Computed values

Task: estimate the DFT (r2SCAN) result for Ca2Cu4GeSb3 [P-4m2].
Answer: field gradient Vzz (Ca) 0.88 ×10²¹ V/m², field gradient's asymmetry (Ca) 0.21, quadrupole coupling size (Ca) 0.870 MHz, highest NQR line (Ca) 0.186 MHz, field gradient Vzz (Ge) -15.2 ×10²¹ V/m² and field gradient's asymmetry (Ge) 0.00

Task: estimate the DFT (r2SCAN) result for CaAuIn3 [P2_1/m].
Answer: field gradient Vzz (Ca) 1.81 ×10²¹ V/m², field gradient's asymmetry (Ca) 0.90, quadrupole coupling size (Ca) 1.79 MHz and highest NQR line (Ca) 0.350 MHz

Q: What does r2SCAN+rVV10 give for Mg5BiSb2 [Immm]?
A: The field gradient Vzz (Bi) is -36.4 ×10²¹ V/m², the field gradient's asymmetry (Bi) is 0.05, the quadrupole coupling size (Bi) is 371 MHz, the highest NQR line (Bi) is 61.9 MHz, the field gradient Vzz (Sb) is 11.6 ×10²¹ V/m² and the field gradient's asymmetry (Sb) is 0.40.

Q: What does r2SCAN+rVV10 give for C4H14F6N2O6P2U2 [P2_1/c]?
A: The field gradient Vzz (N) is -2.48 ×10²¹ V/m², the field gradient's asymmetry (N) is 0.89, the quadrupole coupling size (N) is 1.22 MHz, the highest NQR line (N) is 1.19 MHz, the field gradient Vzz (P) is -1.92 ×10²¹ V/m² and the field gradient's asymmetry (P) is 0.40.

Task: estimate the DFT (r2SCAN) result for Ba2TiO3(TeO3) [R3].
Answer: field gradient Vzz (Ti) 3.59 ×10²¹ V/m², field gradient's asymmetry (Ti) 0.00, quadrupole coupling size (Ti) 21.4 MHz, highest NQR line (Ti) 4.59 MHz, field gradient Vzz (Te) -26.1 ×10²¹ V/m² and field gradient's asymmetry (Te) 0.00

Task: estimate the DFT (r2SCAN) result for IrCuZn2 [P4/mmm].
Answer: field gradient Vzz (Cu) 5.85 ×10²¹ V/m², field gradient's asymmetry (Cu) 0.00, quadrupole coupling size (Cu) 31.1 MHz, highest NQR line (Cu) 15.6 MHz, field gradient Vzz (Zn) 6.31 ×10²¹ V/m² and field gradient's asymmetry (Zn) 0.09

Q: What does DFT (r2SCAN) give for Ru2InP [Pmmn]?
A: The field gradient Vzz (Ru) is 6.64 ×10²¹ V/m², the field gradient's asymmetry (Ru) is 0.30, the quadrupole coupling size (Ru) is 73.8 MHz, the highest NQR line (Ru) is 21.8 MHz, the field gradient Vzz (In) is -15.1 ×10²¹ V/m² and the field gradient's asymmetry (In) is 0.53.

Task: estimate the DFT (r2SCAN) result for filled skutterudite CeFe4P12 [Im-3].
Answer: field gradient Vzz (Ce) 0.00 ×10²¹ V/m², field gradient Vzz (Fe) 1.93 ×10²¹ V/m², field gradient's asymmetry (Fe) 0.00, field gradient Vzz (P) -5.94 ×10²¹ V/m² and field gradient's asymmetry (P) 0.54

Q: What does r2SCAN+U give for Rb2LiPuBr6 [P2_1/c]?
A: The field gradient Vzz (Rb) is 1.20 ×10²¹ V/m², the field gradient's asymmetry (Rb) is 0.86, the quadrupole coupling size (Rb) is 3.86 MHz, the highest NQR line (Rb) is 2.15 MHz, the field gradient Vzz (Li) is -0.019 ×10²¹ V/m² and the field gradient's asymmetry (Li) is 0.37.

Q: What does r2SCAN+rVV10 give for C14H16N2O2S4 [P2_1/c]?
A: The field gradient Vzz (O) is -17.2 ×10²¹ V/m², the field gradient's asymmetry (O) is 0.18, the quadrupole coupling size (O) is 10.7 MHz, the highest NQR line (O) is 3.18 MHz, the field gradient Vzz (N) is -5.09 ×10²¹ V/m² and the field gradient's asymmetry (N) is 0.35.

Q: What does DFT (r2SCAN) give for La3TiO4Cl5 [Pnma]?
A: The field gradient Vzz (Ti) is 2.75 ×10²¹ V/m², the field gradient's asymmetry (Ti) is 0.41, the quadrupole coupling size (Ti) is 16.5 MHz and the highest NQR line (Ti) is 3.47 MHz.

Task: estimate the DFT (r2SCAN) result for SrB6 [Pm-3m].
Answer: field gradient Vzz (Sr) 0.00 ×10²¹ V/m², field gradient Vzz (B) -1.09 ×10²¹ V/m², field gradient's asymmetry (B) 0.00, quadrupole coupling size (B) 1.07 MHz and highest NQR line (B) 0.534 MHz

Task: estimate the DFT (r2SCAN) result for Li3Ni4Ge4 [I-43m].
Answer: field gradient Vzz (Li) -0.17 ×10²¹ V/m², field gradient's asymmetry (Li) 0.00, quadrupole coupling size (Li) 0.169 MHz, highest NQR line (Li) 0.084 MHz, field gradient Vzz (Ni) -3.20 ×10²¹ V/m² and field gradient's asymmetry (Ni) 0.00

Task: estimate the DFT (r2SCAN) result for CuGaCl4 [Pna2_1].
Answer: field gradient Vzz (Cu) -1.33 ×10²¹ V/m², field gradient's asymmetry (Cu) 0.87, quadrupole coupling size (Cu) 7.09 MHz, highest NQR line (Cu) 3.96 MHz, field gradient Vzz (Ga) 0.31 ×10²¹ V/m² and field gradient's asymmetry (Ga) 0.52

Task: estimate the DFT (r2SCAN) result for Ca8Ag2Sn [C2/m].
Answer: field gradient Vzz (Ag) 3.41 ×10²¹ V/m², field gradient's asymmetry (Ag) 0.07, field gradient Vzz (Sn) 9.25 ×10²¹ V/m² and field gradient's asymmetry (Sn) 0.49

Q: What does r2SCAN+rVV10 give for Ca2BrCl3 [C2/m]?
A: The field gradient Vzz (Br) is -1.43 ×10²¹ V/m², the field gradient's asymmetry (Br) is 0.37, the quadrupole coupling size (Br) is 10.7 MHz and the highest NQR line (Br) is 5.45 MHz.